* wz-GaN with Si and compensating vacancies on 12.5% and 4.17% of the cation lattice sites, respectively, relaxed lattice parameters and positions (zero stress), one Ga40Si6N48 SQS, no configurational averaging: DFT-LDA (remark: not checked against measurements) longitudinal sound velocity v_33^D 8.21 km s⁻¹